Crystal  Symmetry  Case  Functional  Remark  Result
Ca2Zn3Ga4Al  P-4m2  -  HSE06 hybrid DFT  doubtful  density of states within about 0.4 eV of the Fermi energy 0.237 states/eV per atom
Ag3Ga9Sr  #2  neutral gallium vacancy (site 4 of 5), calculated in a cell of 26 atoms  DFT-LDA  doubtful: a label or description may not fit the structure that was computed  density of states within about 0.4 eV of the Fermi energy 0.331 states/eV per atom
BaSr2Zn  #12  neutral zinc vacancy, calculated in a cell of 32 atoms  HISS  -  density of states within about 0.4 eV of the Fermi energy 0.891 states/eV per atom
Al4Ir3La2Pd  #115  neutral aluminum on the palladium site, calculated in a cell of 40 atoms  rev-vdW-DF2  -  density of states within about 0.4 eV of the Fermi energy 0.650 states/eV per atom
Br3Cl3V2  #189  magnesium dopant on a vanadium site, site fraction 1/6  BEEF-vdW  -  density of states within about 0.4 eV of the Fermi energy 0.565 states/eV per atom; spin polarization near E_F 98.47 %; net spin magnetisation per cell 9 μ_B; maximum site-projected spin moment 1.884 μ_B
Al4GaIr  #70  iron dopant on an iridium site, site fraction 1/4  vdW-DF2  -  density of states within about 0.4 eV of the Fermi energy 0.395 states/eV per atom
Cr2Co  I4/mmm  Mn substituting for Co, 1 in 9  v2-sregTM  -  density of states within about 0.4 eV of the Fermi energy 0.896 states/eV per atom; spin polarization near E_F -5.96 %; maximum site-projected spin moment 1.176 μ_B
In5Pt  #140  neutral indium vacancy (10-fold site), calculated in a cell of 24 atoms  HSE12s  doubtful  density of states within about 0.4 eV of the Fermi energy 0.356 states/eV per atom
RuRh2Pt6  C2/m  -  DFT-LDA  -  density of states within about 0.4 eV of the Fermi energy 1.505 states/eV per atom
Pt3Ru5  #35  neutral platinum vacancy (site 2 of 2), calculated in a cell of 32 atoms  r2SCAN meta-GGA  -  density of states within about 0.4 eV of the Fermi energy 1.128 states/eV per atom
C2Ta3Zn  #194  -  HSE06 hybrid DFT  -  density of states within about 0.4 eV of the Fermi energy 0.301 states/eV per atom
FeSb2Zr6  #189  titanium dopant on a zirconium site (13-fold site), 8.33% Ti substitution  r²SCAN+SOC  -  density of states within about 0.4 eV of the Fermi energy 0.905 states/eV per atom